Calculated properties

1. Hf3Sn2N2 (P-3m1): DFT (r2SCAN) density ρ 11.47 g/cc, cohesive energy (E_coh) 6.13 eV/atom, D(E_F) 0.315 per eV per atom
2. Zn8Fe17Mg (P4/m): DFT (r2SCAN) calculated bandgap energy 0.00 eV